Simulation summary

[HSE12] HfNbTi3C5 [R3m, no. 160]: density of states within about 0.4 eV of the Fermi level = 0.149 states/eV per atom